* a single F adatom on bare InAs(110): transition-state theory on PBEsol (remark: the same calculation in r2SCAN+rVV10 missed its lab check on barriers; the search for paths was incomplete; the prefactor is assumed, and may be tenfold off) adatom hop rate per path along the second-easiest diffusion direction at 25 °C 250 s⁻¹, adatom hop rate per path along the second-easiest diffusion direction at 100 °C 38000 s⁻¹, adatom hop rate per path along the second-easiest diffusion direction at 250 °C 1.3e+07 s⁻¹, adatom hop rate per path along the second-easiest diffusion direction at 400 °C 3.5e+08 s⁻¹
* clean tantalum (110) surface, ordered monolayer of the sulfonic acid C8H18O3S (R-SO3H → RSO3* + ½ H2, R = octyl), packing density 5.21 molecules/nm², 2 per supercell: r²SCAN+rVV10 on rev-vdW-DF2 geometries (remark: not checked against measurements) SAM formation energy per molecule vs the unfunctionalized surface and gas-phase precursor (negative if exothermic) -3.23 eV, substrate workfunction (WF) before SAM deposition 5.00 eV
* an extra Ir atom in amorphous Zn2SiO4, charge 0, mean over cells: HSE06 on r²SCAN geometries (remark: not checked against measurements; a learned potential made the glass; charge or spin leaves the guest in some cells; an electronic state is unsure) E<sub>m</sub> (10 Å, from lowest-energy site) 2.51 eV
* unpassivated germanium (100) in the p(2×2) tilted-dimer structure, surface Ge atom (bonded to 3 Ge, and to Cl of the adsorbate; 0.4 Å below the adsorbate-free surface's top heavy atom) beside reacted GeCl4 (split into Cl2Ge (on Ge) and 2 × Cl (on Ge)), coverage 0.78 × 10¹⁴ cm⁻²: r²SCAN on r²SCAN+rVV10 geometries (remark: other products may be lower) initial-state Bader charge of Ge (no core hole) 0.41 e, Bader charge on core-ionised Ge, counting the hole's positive charge 0.18 e
* InP (space group F-43m), Sn substituting for In at the In core of a 30° Shockley partial, Burgers vector 1/6⟨112⟩, line along ⟨110⟩, glide plane (111), core structure: glide set, with its core atoms paired along the line, one defect per 16.7 Å of line: HSE06 on r²SCAN geometries (remark: the same calculation in r2SCAN missed its lab check in Si; includes the potential of a charged line, which depends on the cell) defect–dislocation interaction energy at defect charge q = +1, with attraction counted as positive 0.75 eV
* dissociation of adsorbed HCOOH into adsorbed CHOH and O on Ru(10-15) with 1.8 preadsorbed Cp ligands per nm², A = 1.69 nm²: harmonic transition-state theory on r²SCAN+rVV10//rev-vdW-DF2 (remark: the same calculation in rev-vdW-DF2 missed its lab check on clean surfaces' barriers) log10 of the forward rate constant in s⁻¹ at 200 °C 4.1, log10 of the forward rate constant in s⁻¹ at 300 °C 5.6, log10 of the forward rate constant in s⁻¹ at 400 °C 6.7, common logarithm of the rate constant of the back reaction in s⁻¹ per site, at 300 °C and unit coverages -2.8
* AlN, complex formed by carbon substituting for nitrogen and gallium substituting for aluminum, charge +1, spin 1, about C1 symmetry, nucleus: N with 4 Al at 1.85 to 1.93 Å, 3.14 Å from the atom with the most spin: PBEsol on HSE06 geometries a<sub>iso</sub>(¹⁴N) 1.41 MHz, dipolar hyperfine coupling T of ¹⁴N (A∥ = A<sub>iso</sub> + 2T) 1.70 MHz, ¹⁴N nuclear quadrupole coupling constant 0.42 MHz, net spin within the atom's Voronoi cell 0.064 electrons
* bare Cu(111) surface, O atom (bonded to 3 Cu of the surface; one of 2 alike) of the adsorbed product of the step O2 → O* + O* (O2 dissociates at its O-O bond), coverage 1.14 × 10¹⁴ cm⁻²: RPBE ΔSCF on r²SCAN+rVV10 geometries (remark: not checked against measurements; the product may have lower forms) E<sub>B</sub>(O 1s) + Φ(adsorbate-free surface) − E<sub>B</sub>(O 1s of O bonded to 2 H in gas-phase H<sub>2</sub>O) -6.17 eV
* P21/c Hf<sub>0.25</sub>Zr<sub>0.75</sub>O<sub>2</sub> with 6.25% of the cations replaced by Ga, charge-balanced by O vacancies at 1.56% site concentration, fully relaxed, single Zr<sub>23</sub>Hf<sub>7</sub>Ga<sub>2</sub>O<sub>63</sub> SQS: HSE (remark: not checked against measurements) average high-frequency dielectric constant ε<sub>∞</sub> 4.39
* pristine Ta-terminated θ-TaN (0001) surface, ordered monolayer of the thiol C8H18S (R-SH → RS* + ½ H2, R = octyl), packing density 3.84 molecules/nm², 2 per supercell: rev-vdW-DF2 (remark: this kind of calculation missed its lab check; such tilts were far too large) mean chain tilt from the substrate normal 46 degrees
* [RuO<sub>2</sub>(C<sub>2</sub>H<sub>3</sub>O<sub>2</sub>)(OH)(H<sub>2</sub>O)] species in an aqueous medium, trigonal bipyramidal, triplet, ligand bound by 1 carboxyl O; ligand, in any protonation state: acetate: B3LYP-D4/C-PCM with 12 explicit outer waters mean length of the Ru–O bonds to the ligand's carboxyl donors 2.025 angstrom, mean Ru–O(oxido) bond length 1.713 angstrom, average ruthenium–hydroxide bond distance 1.858 angstrom, mean bond length ⟨Ru–O<sub>w</sub>⟩ 2.068 angstrom, number of H-bonds donated by the solute to the outer waters 3, number of hydrogen bonds accepted from outer-sphere water molecules 3
* the aqueous cleavage of the Si-H bond of SiH3-H by acid hydrolysis with H3O⁺, 3 further explicit waters, etchant at 1 mol/L, direct path with no adduct: ωB97M-V/C-PCM//B3LYP-D4 (remark: this method missed its lab check; probably too high, as the hydronium must stay beside the bond) relative Gibbs energy of the pre-reactive complex (25 °C, separated reactants as zero) 37.4 kJ/mol, relative Gibbs free energy of the TS for Si–O formation, Si–H cleavage and 3 H transfers at 25 °C (separated reactants = 0) 128.6 kJ/mol, G(product complex) − G(separated reactants) at 25 °C -15.6 kJ/mol
* amorphous Ga-Zn oxide (Ga:Zn = 1:5), Zn atom (bonded to 4 O; 3.72 Å from the defect) at an O vacancy holding two H (charge 0; as two H on metals; the missing O was bonded to 4 Zn; nearest metals Zn at 1.6 Å, Zn at 2.1 Å, Zn at 2.1 Å, Zn at 2.7 Å and Zn at 3.5 Å): HSE06 on r²SCAN geometries (remark: such values missed their lab check; a learned potential made the glass; includes a lasting rearrangement of the glass) ⁶⁷Zn quadrupolar coupling constant C_Q 29.8 MHz
* amorphous Ga-Zn-O with Ga:Zn = 1:1, O atom (bonded to 2 Ga and 1 Zn; 2.82 Å from the defect) at an O vacancy holding one H (charge -1; as H on metal; the missing O was bonded to 2 Ga and 1 Zn; nearest metals Ga at 1.2 Å, Ga at 1.7 Å, Zn at 2.7 Å, Ga at 3.5 Å and Zn at 3.6 Å): r²SCAN (remark: such values missed their lab check; a learned potential made the glass; metals trap two of the electrons) ¹⁷O C_Q 5.31 MHz, EFG asymmetry parameter η 0.46
* the aqueous cleavage of the Si-N bond of Si(OH)3-NHSi(OH)3 (a cluster model of silicon nitride) by water (helped by NH3), 3 further explicit waters, etchant at 1 mol/L, associative path: ωB97M-V/SMD//B3LYP-D4 (remark: this method missed its lab check; ωB97M-V's Si-N barriers are far below those from measured etch rates) activation free energy at 25 °C (largest rise from the reactants or any earlier minimum) 59.9 kJ/mol, log10 of the Eyring rate constant per bond (s⁻¹) at 25 °C and 1 M etchant 2.3, log k<sub>2</sub> (Eyring, per bond, k<sub>2</sub> in M⁻¹ s⁻¹, 25 °C, infinite dilution) 2.3
* monoclinic HfO<sub>2</sub> (space group P2<sub>1</sub>/c), complex formed by calcium substituting for hafnium and tantalum substituting for hafnium, charge -2, spin 1/2, about C1 symmetry, nucleus: Ca with 7 O at 2.21 to 2.42 Å, part of the defect, 3.28 Å from the atom with the most spin: r²SCAN on HSE06 geometries (remark: the isotropic part lacks core polarization) isotropic ⁴³Ca hyperfine coupling a -0.13 MHz, anisotropic ⁴³Ca hyperfine constant b (A∥ = a + 2b) -0.12 MHz
* H_i in a-In-Si-Zn-O (In:Si:Zn = 3:1:2), avg. over sites: HSE06 (relaxed in HSE06) + transition-state theory with r²SCAN prefactors (remark: a learned potential made the glass; not checked against measurements; in r2SCAN it would probably ionise first at some sites; a larger cell would probably lower r2SCAN's barrier at some sites) log10 of the rate in Hz at 100 °C for the lowest-barrier hop that takes H off a metal and into a hydroxyl, charge -1 0.4, log10 of the rate in Hz at 250 °C for the lowest-barrier hop that takes H off a metal and into a hydroxyl, charge -1 4.1, log10 of the rate in Hz at 400 °C for the lowest-barrier hop that takes H off a metal and into a hydroxyl, charge -1 6.1
* AlAs, manganese substituting for aluminum, lowest-energy configuration for each charge state: HSE (remark: not checked against measurements) formation energy relative to the unstrained crystal at -1.5% hydrostatic volume strain, charge -1, Fermi energy at the valence band edge 40 meV, formation energy relative to the unstrained crystal at +1.5% hydrostatic volume strain, charge -1, Fermi energy at the valence band edge -42 meV, change in defect formation energy at -2% biaxial strain in the (001) plane, most favorable orientation, charge state -1, Fermi level at the VBM -27 meV, change in defect formation energy at +2% biaxial strain in the (001) plane, most favorable orientation, charge state -1, Fermi level at the VBM -194 meV, formation enthalpy change of the defect in charge state -1 with uniaxial loading along [110] to -1% strain, preferred orientation, Fermi energy at the valence-band edge -49 meV, formation enthalpy change of the defect in charge state -1 with uniaxial loading along [110] to +1% strain, preferred orientation, Fermi energy at the valence-band edge -47 meV
* an extra Rh atom in amorphous SnO2, Fermi level at mid-gap: HSE06 on r²SCAN geometries (remark: not checked against measurements; a learned potential made the glass; charge or spin leaves the guest in some cells; an electronic state is unsure; this method may prefer other sites) charge state with the lowest formation energy 3 e
* Cl substituting for Ni at the coincidence interface of Si-terminated NiSi2(111) with O-terminated α-quartz SiO2(0001), one solute atom per 0.88 nm², matched at 7:4 surface cells, rotated by 19.1°, SiO2 strained by 2.4% and 2.4%: r²SCAN (remark: not checked against measurements; an idealized interface, with no sites tried inside the SiO2; the partner has distorted; the solute relaxes over 1 Å off that site) energy of the solute at its most stable segregation site minus that on a substitutional site in bulk NiSi<sub>2</sub> -6.00 eV
* B<sub>4</sub>C (space group Cm), palladium interstitial: r²SCAN with HSE06 band edges (remark: a lower state may be missing) zero-phonon line for electron capture in charge state +1 2.95 eV, E<sub>rel</sub> (e⁻ capture at q = +1) 0.24 eV, average phonon energy ⟨ħω⟩ for electron trapping at a defect of charge +1 70 meV, lower bound on the electron–phonon coupling strength (Huang–Rhys S) for electron capture at defect charge +1 3.5, classical barrier for electron capture by multiphonon emission at a center of charge +1 7.53 eV, full width at half maximum of the emission band at 300 K for electron capture at charge +1 0.33 eV
* reaction Cu(hfac)(cod)(g) + 3/2 [AlCl3]2(g) + 7/2 H2(g) → CuAl2(s) + Al(hfac)Cl2(g) + cod(g) + 7 HCl(g), cod: 1,5-cyclooctadiene, hfac: hexafluoroacetylacetonate: rev-vdW-DF2 (remark: this method missed its lab check, putting depositions too far uphill) E<sub>elec</sub>(products) − E<sub>elec</sub>(reactants) 6.43 eV, reaction free energy ΔG(T = 200 °C, p<sub>i</sub> = 1 bar for each gas) 4.18 eV, reaction free energy ΔG(T = 300 °C, p<sub>i</sub> = 1 bar for each gas) 3.71 eV, reaction free energy ΔG(T = 400 °C, p<sub>i</sub> = 1 bar for each gas) 3.26 eV
* amorphous InGaZnO4 (cooled at 270 K/ps), Ga atom (neighbours O at 1.83, 1.85, 1.86 and 1.89 Å; nearest metal In at 3.00 Å; 3.92 Å from the defect) at an O vacancy holding one H (charge 0; as H on metal; the missing O was bonded to 2 In, 1 Ga and 1 Zn; nearest metals Ga at 1.8 Å, Zn at 2.0 Å, In at 2.3 Å, In at 3.6 Å and In at 3.7 Å): r²SCAN (remark: not checked against measurements; a learned potential made the glass; this method's Ga and In couplings were 30 to 70% too small in two measured radicals; the isotropic part lacks core polarization; this form is never the stable one in HSE06) ⁶⁹Ga isotropic HFC constant 71.9 MHz, ⁶⁹Ga principal HFCC (smallest in magnitude) 68.8 MHz, ⁶⁹Ga hyperfine principal value (intermediate in magnitude) 69.7 MHz, largest-magnitude principal value of the ⁶⁹Ga hyperfine tensor 77.1 MHz
* Lu2Ni2In (space group Cmmm), with the a axis shorter than b: TASK (remark: not checked against measurements) spin-summed Fermi surface area 23.2 Å⁻², Fermi velocity averaged over the Fermi surface 6.71 ×10⁵ m/s, density of states at the Fermi level 0.445 states/(eV atom)